First-principles data

[GGA-PBEsol] tetragonal La4Ni3Sb8 (P-4m2, tetragonal): near-Fermi-level density of states (DOS, window half-width ≈ 0.4 eV) = 0.586 states/eV per atom
[rVV10] monoclinic InGa3Se4 (P2/m, monoclinic), atomically thin sheet, 2 layers: E_vac − E_VBM = 5.6 eV
[r2SCAN+D4] tetragonal Cs4KCuO2Se (P4/mmm, tetragonal), substitutional Br on the Se site (Br_Se), 1 in 4 (remark: doubtful: the moment doesn't fit the electron count, so bands are partly filled on this k-mesh): total magnetic moment per cell = 0.750 μB, largest local magnetic moment (spin contribution) = 0.006 μB
[r2SCAN+D3(BJ)] orthorhombic LaHI2 (Cmcm, orthorhombic): hole conductivity effective mass (directional harmonic mean) = 1.838 mₑ
[r²SCAN] monoclinic In4GaAlAs6 (Pm, monoclinic), neutral H at an interstitial site (H_i), 24-atom cell, from the pure elements: formation energy = 1.4 eV
[MS-PBEl] monoclinic HfZrS2Te2 (C2/m, monoclinic), atomically thin sheet, 2 layers: theoretical band-gap energy = 0.0 eV
[v2-sregTM] tetragonal Ni3AgAl4 (P4/mmm, tetragonal), (110) face, 10.2 Å film: near-Fermi-level density of states (DOS, window half-width ≈ 0.2 eV) = 0.390 states/eV per atom
[r²SCAN] MgGa2SiN4 (I-42m), (100) surface, 11.4 Å film: mean nearest-neighbour distance = 1.820 Å, slab thickness between the outermost nuclei = 11.03 Å, shortest interatomic distance = 1.698 Å
[PET-OMat-S (machine-learned potential)] MnRu3 (Pmmn): bulk modulus B = 232 GPa
[r²SCAN] KBS2 (R-3c), Rb substituting for K, 1 in 6: theoretical widest DOS gap near the Fermi level E_F = 3.102 eV, theoretical electronic gap between occupied and empty levels = 3.102 eV
[SevenNet-0 (machine-learned potential)] hexagonal La3AgAl3Ge2 (P-62m, hexagonal): volume per atom = 23 A^3/atom
[HSEsol] Y3BiO6 (R-3), La substituting for Y, 1 in 12: theoretical widest DOS gap near the Fermi level E_F = 3.717 eV, theoretical electronic gap between occupied and empty levels = 3.717 eV
[r²SCAN] Ba5SbP2 (Fmmm), neutral Ba vacancy (4-fold site), 32-atom cell: near-Fermi-level density of states (DOS, window half-width ≈ 0.4 eV) = 0.376 states/eV per atom
[HSE] Sr2AuZn5 (P21/m), Pt substituting for Au, 1 in 4: near-Fermi-level density of states (DOS, window half-width ≈ 0.4 eV) = 0.422 states/eV per atom
[GGA-PBEsol] rhombohedral Co2Pd3 (R-3m, rhombohedral): transverse sound velocity v_t of the polycrystalline aggregate = 2.755 km/s, Debye characteristic temperature from elastic data = 389.9 K
[LDA] epsilon-InSe (P-6m2, hexagonal), substitutional vanadium on the Se site (site 1 of 2), 1 in 16 (remark: doubtful: the moment doesn't fit the electron count, so bands are partly filled on this k-mesh): total magnetic moment per cell = 3.534 μB, largest local magnetic moment (spin contribution) = 2.647 μB
[HSE] RhAsTe (Pca21), (100) surface, 9.2 Å film: E_vac − E_VBM = 5.1 eV
[HISS] tetragonal Zr2NbPt9 (P4/mmm, tetragonal): near-Fermi-level density of states (DOS, window half-width ≈ 0.4 eV) = 0.441 states/eV per atom
[HSE] rhombohedral LaYAsSb (R3m, rhombohedral), neutral Sb-on-As antisite defect (Sb_As), 28-atom cell: near-Fermi-level density of states (DOS, window half-width ≈ 0.4 eV) = 0.096 states/eV per atom
[vdW-DF3-opt2] tetragonal La3Pd2Si2N3 (I4/mmm, tetragonal), (100) face, 7.7 Å film (remark: doubtful: it includes the strain energy of another functional's geometry): γ_surf = 1.3 J/m2
[GGA-PBEsol] orthorhombic Zr2TiSiO8 (Cmm2, orthorhombic), substitutional Nb on the Zr site (Nb_Zr) (site 1 of 2), 1 in 8: total magnetic moment per cell = 1 μB, largest local magnetic moment (spin contribution) = 0.367 μB
[HSE] rhombohedral K3LaBr6 (R-3, rhombohedral): E_f = -2.1 eV per atom
[r2SCAN+D3(BJ)] triclinic Re2STe3 (P-1, triclinic), atomically thin sheet, 1 layer: CBM depth below vacuum = 3.9 eV
[GGA-PBEsol] tetragonal YMnAu4 (P4/mmm, tetragonal): volume per atom = 18 A^3/atom
[MACE-MPA-0 (machine-learned potential)] hexagonal Zr4C2SbS (P-6m2, hexagonal), neutral S vacancy (V_S), 32-atom cell, from the pure elements: formation energy = 4.0 eV
[GGA-PBEsol] Mg4CuO5 (I4/m): near-Fermi-level density of states (DOS, window half-width ≈ 0.4 eV) = 0.290 states/eV per atom, electron spin polarization in an energy window around E_F = -29.61 %, largest local magnetic moment (spin contribution) = 0.260 μB
[r²SCAN] RuCo2Cu4Au2 (Immm): mean bond length at the Co site for 12-fold coordination = 2.670 Å
[r²SCAN] α-Fe2O3 (R-3c): magnetic moment = 2.0 μ_B/atom; vs observed: saturation moment per atom = 0.002 μB (α (hematite), in a saturating field, along perpendicular to [111], weak ferromagnetic moment of canted antiferromagnet)
[GGA-PBEsol] monoclinic CoCrP2 (P21/m, monoclinic): near-Fermi-level density of states (DOS, window half-width ≈ 0.2 eV) = 0.607 states/eV per atom
[r2SCAN+rVV10] monoclinic PdNb2TeSe5 (Cm, monoclinic): crystallographic density D_x = 6.519 g/cm^3, mean nearest-neighbour distance = 2.548 Å, lattice constant a = 12.90 Å, lattice parameter b = 3.413 Å, cell parameter along the c axis = 10.48 Å, β angle of the conventional unit cell = 115.9 deg
[HSE] monoclinic MgPb2Sn3Te6 (C2/m, monoclinic) (remark: doubtful: it includes the strain energy of another functional's geometry): E_f = -0.4 eV per atom
[HSE06+D3] monoclinic Sn2PtS4Se2 (Cm, monoclinic): lattice constant a = 18.89 Å, lattice parameter b = 3.658 Å, cell parameter along the c axis = 5.988 Å, crystallographic density D_x = 5.768 g/cm^3, mean nearest-neighbour distance = 2.484 Å, β angle of the conventional unit cell = 90.86 deg